DFT results

Compound	Space group	Method	Remark	Hole effective mass (harmonic mean over directions) [m_e]
monoclinic Li₂ZnSnS₂Se₂	C2	DFT-r2SCAN	doubtful	0.649